DFT results

When the etch step *WI3 + *I → WI4(g) (the W is an adatom, and takes I from the terrace) on W(110) with 3.5 I per nm² on its terrace (1.13 nm² cell) is calculated with r²SCAN+rVV10 (remark: not checked against measurements; other bonds change too; the open-shell product is less sure), the ΔE_rxn (to separated products) is 7.02 eV and the ΔE_des of the gaseous product is 6.68 eV.

When an In atom (bonded to 5 O; 2.69 Å from the defect) at interstitial H (charge +1; as a hydroxyl; nearest metals In at 2.5 Å, In at 2.7 Å, In at 2.7 Å, Ga at 2.7 Å and Ga at 2.8 Å) in InGaZnO4 in the amorphous phase is calculated with HSE06 on r²SCAN geometries (remark: such values missed their lab check, which had only other elements; a learned potential made the glass), the quadrupole coupling constant C_Q of ¹¹⁵In is 173 MHz.

We ran RPBE//rev-vdW-DF2 on the reaction SiCl3CH3* → SiCl2CH3* + Cl* on Mo(110) (remark: not checked against measurements) and found that its ΔE_rxn (species adsorbed separately) is -2.17 eV.

We ran r2SCAN meta-GGA on O interstitial in amorphous In-Ga-O (In:Ga = 2:1) (at a site where it rests at charge 0 as a peroxide ion, with O bonded to Ga at 2.14 Å, In at 2.24 Å, In at 2.44 Å, and O bonded to Ga at 2.05 Å, In at 2.23 Å, In at 2.40 Å, In at 2.63 Å, Fermi level at the conduction band minimum, against ½O2) (remark: a learned potential made the glass; not checked against measurements, and a related check on crystals missed; one site in one model) and found that its E^f (q = 0) is 1.09 eV and its E^f (q = -2) is -0.94 eV.

When substitutional Cd on the Ga site at the (111) intrinsic stacking fault in cubic GaAs (F-43m) (charge -1) is calculated with HSE06 on r²SCAN geometries (VASP) (remark: not checked against measurements; uncertain by about 0.005 eV from the potential step across the fault), the dopant segregation energy at the site closest to the fault plane, taken from the side of the polar fault with the lower dopant energy, negative values meaning segregation is favored is -0.034 eV.

We ran r2SCAN meta-GGA on F segregant at the O-terminated Cu(111)/SiO2(0001) coincidence interface (SiO2 as α-quartz) (one solute atom per 0.66 nm², matched at 4:1 surface cells, rotated by 0°, SiO2 strained by 2.8% and 2.8%) (remark: this method missed its lab check; an idealized interface, with no sites tried inside the SiO2; the fracture surfaces are metastable; the conductor would break within itself first; the bare oxygen-rich face may have a lower form) and found that its free-surface minus interface segregation energy per solute atom (Rice-Wang, negative = embrittling), with the solute on the Cu fracture surface is -0.97 eV and its ΔW_sep per unit area, solute staying with the Cu slab on separation is -0.23 J/m^2.

When the band of the antisymmetric Si-O stretch of O bonded to two Si (one mode per cell) at the reacting site after the step O-SiH2I* + H2O → O-SiH2(OH)* + HI (earlier: SiH2I2 binds at O-H and loses I as HI) on SiO2(101) (α-cristobalite, 4.9 single silanols/nm²) (1.6 nm² cell) is calculated with rev-vdW-DF2 (remark: such values missed their lab check in r2SCAN+rVV10; the product may have lower forms), the harmonic wavenumber is 1144 1/cm.

When ZnEt2 on the adsorbate-free Ta(110) surface (coverage 0.81 per nm², intact) is calculated with r²SCAN+rVV10 (remark: at best metastable, as a reacted form is lower in r2SCAN+rVV10), the substrate deformation energy E_def,sub is 0.36 eV, the adsorbate preparation energy is 1.67 eV, the adsorbate-slab interaction energy, excluding deformation energies is -4.06 eV and the dispersion component of the adsorption energy from the nonlocal correlation functional is -0.51 eV.

When the dissociative (e,2e) ionization of gas-phase Ru(CO)4(NH3) to NH3⁺ and neutral Ru(CO)4 is calculated with ωB97M-V//ωB97X-D3(BJ) (remark: not checked against measurements), the reaction threshold energy from thermochemistry at 0 K is 11.00 eV.

We ran r²SCAN on r²SCAN+rVV10 geometries on a C atom (in C2H6N; bonded to 3 H and N; one of 2 alike) of the adsorbed product of the step HfCp(NMe2)3 → Hf(C5H5)(NMe2)2* + NMe2* on bare m-HfO2(-111) surface (coverage 0.76 per nm²) (remark: the product may have lower forms) and found that its ground-state q_Bader(C) is 0.36 e, its final-state Bader charge of C, including the core-hole charge is -0.74 e, its core-hole-induced increase in the adsorbate's Bader electron count (overestimates CT) is 0.20 and its max–min spread in initial-state C 1s chemical shifts among like atoms is 0.28 eV.

When the elementary step Co(CO)3(NO)* + * → Co(CO)2(NO)* + CO* on Si-terminated CoSi2(111) is calculated with optB88-vdW//rev-vdW-DF2 (remark: the same calculation in rev-vdW-DF2 missed its lab check; the saddle is mainly another motion than the bond's breaking; a reactant or product has no intact minimum), the energy barrier for the surface reaction from the adsorbed initial state is 0.63 eV and the ETS − E(gas-phase reactant) is 0.11 eV.

When thermal AB-cycle ALD of WSi2 (A = WBr5, B = SiH3Cl) on Si-terminated tetragonal WSi2(112) (doses: 10 Pa for 2 s then 100 Pa for 10 s, with 5 s purges) is calculated with a mean-field microkinetic model on optB88-vdW//rev-vdW-DF2 (worse than guessing on published processes) (remark: this model missed its lab check; growth from the precursor alone may be false; some by-products' volatility is assumed; saturation is unsure, as dense layers rebuild the surface; no growth of WSi2; that may be false, as this functional puts deposition too far uphill; not yet steady), the net growth per cycle (GPC) of Si at 100 °C is 0.00 atoms/nm² and the net growth per cycle (GPC) of W at 100 °C is 0.00 atoms/nm².

We ran RPBE on migration of the P_Si–V_Si pair in CaF2-type NiSi2 (path: the lowest for long-range travel) (remark: not checked against measurements) and found that its lowest principal component of the activation elastic dipole tensor, transition state minus the orientation average of the ground state (positive if the crystal expands) is 0.7 eV, its intermediate principal component of the activation elastic dipole, saddle point minus orientation-averaged ground state (positive if it expands the crystal) is 1.7 eV and its highest principal value of the activation elastic dipole tensor (saddle point minus orientation-averaged ground state, positive for expansion) is 4.1 eV.

When the aqueous half-reaction [MoO3Cl2(H2O)]²⁻ + H⁺ + e⁻ ⇌ [MoO2Cl2(OH)]²⁻ + H2O is calculated with ωB97M-V/SMD//B3LYP-D4 with 12 explicit outer waters (remark: the method's mean absolute error on like measurements is 0.19 V), the standard redox potential (vs. SHE) is 0.07 V.

When substitutional S at a top-layer Al site of the Al/Ir-terminated IrAl(110) surface (S relaxes off the site) is calculated with BEEF-vdW on rescaled rev-vdW-DF2 geometries (remark: the same calculation in rev-vdW-DF2 missed its lab check on pure metals), the substitution energy of S for Al (S referenced to gas-phase H2S minus H2, Al to solid Al) is 1.25 eV and the segregation energy ΔE_seg referenced to a like site 4.4 Å beneath the surface (negative values favour this site) is -3.12 eV.

When the dissociation of P(NH2)⁺ into P⁺ and NH2 in the gas phase is calculated with ωB97M-V//ωB97X-D3(BJ) (remark: not checked against measurements), the 0 K dissociation energy is 6.10 eV.

When the recoil ejection of SiCl from the surface of Cl-terminated Si(111) (one Cl per surface Si atom) (kick 50° from the outward normal at a random open azimuth to the group SiCl as a whole, which has 3 Si-Si bonds to the surface and whose Si lies 2.06 Å below the highest atom, 1.15 nm² cell at 0 K, one trajectory after a recoil of 8.811 eV) is calculated with r²SCAN molecular dynamics, the potential energy change at 17.11 fs is 1.82 eV, the potential energy change at 34.51 fs is 3.98 eV, the potential energy change at 60.19 fs is 5.56 eV, the potential energy change at 85.96 fs is 5.97 eV, the potential energy change at 114.43 fs is 6.29 eV and the potential energy change at 142.21 fs is 6.27 eV.

We ran HSE06 on r²SCAN+rVV10 geometries on Hf0.5Zr0.5O2 + 12.5 at.% Er (cation basis), orthorhombic Pbca, antipolar, with 3.12% of O sites empty to balance the dopant charge (stress-free, one quasi-random Hf14Zr14Er4O62 cell) (remark: not checked against measurements; 4f levels left out) and found that its energy of the highest filled state with respect to the polar Pca2_1 phase's, with the anions as the alignment reference is -0.08 eV and its E_CBM − E_CBM(polar Pca21 phase), aligned at the anions is -0.07 eV.

When interstitial H in amorphous In-Ga-Zn oxide (In:Ga:Zn = 1:3:6) (mean over samples) is calculated with HISS + transition-state theory with r²SCAN prefactors (remark: a learned potential made the glass; the activation energy is too high, to judge by measurements), the trap-limited defect diffusivity at 100 °C as log10(D in cm²/s), EF at the CBM, trapping in charge state -1 is -20.3, the trap-limited defect diffusivity at 200 °C as log10(D in cm²/s), EF at the CBM, trapping in charge state -1 is -16.3, the trap-limited defect diffusivity at 300 °C as log10(D in cm²/s), EF at the CBM, trapping in charge state -1 is -13.6 and the trap-limited defect diffusivity at 400 °C as log10(D in cm²/s), EF at the CBM, trapping in charge state -1 is -11.8.

We ran rev-vdW-DF2 on an ordered monolayer of the alcohol C8H18O (R-OH → RO* + H*, R = octyl, H* on a surface anion) on alpha-phase Al2O3 with a clean exposed (0001) plane (2.56 molecules per nm², 1 per cell) (remark: this kind of calculation missed its lab check; such changes were mostly too negative) and found that its ΔΦ (vacuum level shift, no band bending) is 1.05 eV.

We ran rev-vdW-DF2 on an adlayer of tmeda on Ni(111) (0.85 nm² cell, tmeda: tetramethylethylenediamine) (remark: not checked against measurements) and found that its average adsorption energy per adsorbate at a coverage of 1.2 nm⁻² (negative if bound) is -1.58 eV and its average adsorption energy per adsorbate at a coverage of 2.4 nm⁻² (negative if bound) is -1.07 eV.

When a free-standing (111) slab of nonpolar orthorhombic (Pbcn) Hf0.5Zr0.5O2 with 5 cation layers (indexed on a 4.9 × 5.7 × 5.2 Å cell, Hf and Zr in alternate planes, bare) is calculated with r²SCAN+rVV10 (remark: not checked against measurements; it may have no barrier to the lower form; only metastable), the surface stress component parallel to the 7.18 Å lattice vector (positive = tensile) is 1.79 N/m, the surface stress f⊥ (perpendicular to the 7.18 Å cell edge, positive for tension) is 1.65 N/m and the absolute shear surface stress along the 7.18 Å lattice vector is 0.54 N/m.

We ran DD-r²SCAN on Ag on Ti's site in rutile TiO2 (P42/mnm) (net spin 1 μB at charge 0 and 0 μB at charge -1, in a metastable form at charge 0) (remark: the spin is unsure; depends on the cell's size) and found that its mass-weighted displacement ΔQ between charge states 0 and -1 is 1.23 amu^½ Å and its max. atomic displacement, 0/-1 is 0.11 Å.

When orthorhombic Ni2Si(001) surface (Pnma) (outer planes as cut: Ni/Si/Ni/Ni at depths of 0.0/0.4/1.0/1.7 Å, axes: 5.0 × 3.7 × 7.0 Å) is calculated with rev-vdW-DF2 (remark: not checked against measurements), the surface formation energy is 2.3 J/m^2.

When the ionizing collision of an electron with a free MoF2Cl2 molecule producing MoFCl2 + F⁺ + 2e is calculated with B2GP-PLYP-D3(BJ)//ωB97X-D3(BJ) (remark: not checked against measurements), the reaction threshold energy from thermochemistry at 0 K is 21.98 eV.

We ran r²SCAN on r²SCAN+rVV10 geometries on one H2O molecule in amorphous carbon hydrogenated to 36 at.% H (model composition C96H54) (remark: not checked against measurements; the glass is a bond-switching model; for the intact gas, which may also react with the glass) and found that its energy of solution at the energetically preferred site (w.r.t. the free gas, negative means bound, median of 5 model cells) is -0.34 eV.

When splitting of Ti(CH3)Cl3* into TiCl3* and CH3* on Al-terminated γ-TiAl(110) is calculated with harmonic transition-state theory on rev-vdW-DF2 (remark: this method missed its lab check on barriers), the log10 k_fwd (s⁻¹) at 200 °C is 6.6, the log10 k_fwd (s⁻¹) at 300 °C is 7.9, the log10 k_fwd (s⁻¹) at 400 °C is 8.8, the log10 of the site-normalized backward rate constant in s⁻¹ at unit coverages, 300 °C is 9.7 and the log10 of the fraction of gas-phase collisions with the surface that lead to reaction at 300 °C is 0.0.

We ran HSE06 on r²SCAN+rVV10 geometries on cerium-doped HfO2 in the polar Pca2_1 phase, Ce on 6.25% of cation sites (clamped to the polar phase's (001) plane at 0% biaxial strain, in its own lowest orientation, one quasi-random Hf30Ce2O64 cell) (remark: not checked against measurements) and found that its energy relative to the polar o-phase (Pca2_1) film is 0.0 meV per formula unit.

When wurtzite GaN with Sc on 50% of the cation sites, with the dopants filling whole columns along c (stress-free, Ga24Sc24N48 cell, uniform polarization reversal through the layered hexagonal structure) is calculated with DFT-LDA (remark: the same calculation in r2SCAN+rVV10 missed its lab check; real films switch at far lower fields), the Ec (intrinsic, max. path slope, forward) is 8.6 MV/cm and the Ec,int from the path's maximum slope, backward direction is 8.6 MV/cm.

We ran DFT (PBEsol) on polar orthorhombic (Pca21) ZrO2 with Sr on 9.38% of the cation sites and compensating vacancies on 4.69% of the O sites (stress-free, one quasi-random Zr29Sr3O61 cell) and found that its mean static dielectric constant at fixed strain is 29.1, its static k value along the long a-axis at fixed strain is 24.2, its b-axis static k value at fixed strain is 28.5 and its clamped static relative permittivity along the polar axis c is 34.4.

When hydrolytic cleavage of the silicon–carbon bond in Si(OH)3-CH2SiH3 (a molecular model for SiC or SiCO) by liquid water (2 further explicit waters, in pure water, an alternative to the lowest path found, associative path) is calculated with r²SCAN-D4/SMD//B3LYP-D4 (remark: this method missed its lab check), the overall free-energy barrier ΔG‡ (25 °C, largest climb from the reactants or any earlier minimum) is 173.0 kJ mol⁻¹.

When a free-standing (11-20) film of 8 cation layers cut from hexagonal (P-3m1) La2O3 (indexed on a 3.9 × 3.9 × 6.1 Å cell, bare) is calculated with one-shot HSE06 on r²SCAN+rVV10 orbitals and geometries (remark: this method missed its lab check; the k-mesh can miss a band edge), the ionization energy from the bulk VBM averaged over both surfaces is 5.08 eV.